IrCo$_{2}$Ga (F$\bar{4}$3m), (110) slab, thickness t = 6.2 Å
functional: r2SCAN
net spin moment: 1.06 μ_B/atom

SnGe$_{2}$Si$_{4}$ (R3m), V$_{\mathrm{Si}}^{0}$ center (site 2 of 8), 42-atom supercell, referenced to the pure elements
functional: PET-MAD-S 1.6 (machine-learned potential)
defect formation energy: 1.29 eV

InSbTe2 (P21/m), sheet, 2 layers
functional: r2SCAN+rVV10
cleaving energy: 0.51 J/m²

MgAs$_{2}$O$_{6}$ (P$\bar{3}$1m)
functional: SevenNet-l3i5 (machine-learned potential)
G$_{H}$: 70.87 GPa
Hill-averaged Young's modulus: 180.4 GPa
C$_{11}$: 309.0 GPa
C$_{12}$: 126.7 GPa
C$_{13}$: 54.00 GPa
C$_{33}$: 177.7 GPa

Ca$_{2}$BiF (P2$_{1}$/c), (001) slab, thickness t = 10.3 Å
functional: r2SCAN
ionisation energy: 4.22 eV

CaCuTeF (P4/nmm)
functional: WC
computed energy gap: 1.59 eV

ordered YSe$_{0.25}$S$_{0.75}$ (Cmmm)
functional: r2SCAN
a: 7.919 Å
length of lattice vector b: 11.18 Å
cell parameter along the c axis: 3.948 Å
volumetric mass density: 5.043 g/cm3
average nearest-neighbor distance ⟨d$_{NN}$⟩: 2.740 Å
average distance between Se and its 6 nearest neighbours: 2.908 Å

MnFe (P$\bar{6}$m2), Al$_{\mathrm{Fe}}$ center, 1 of 18 replaced
functional: r2SCAN
a: 2.451 Å
cell parameter along the c axis: 3.928 Å
mean dopant–neighbour distance over the 12 closest atoms: 2.496 Å
relative change in volume per atom: 1.059 %